First-principles data

Task: estimate the one-shot HSE06 on r²SCAN+rVV10 orbitals and geometries result for a free-standing (-111) film of 6 cation layers cut from monoclinic (P21/c) ZrO2 (bare, doped with 1 Sn for Zr per 44 Å² cell, dopants in the outermost cation layer) (remark: the same calculation in r2SCAN+rVV10 missed its lab check).
Answer: segregation energy from the film's middle (negative if favorable) -0.320 eV per Sn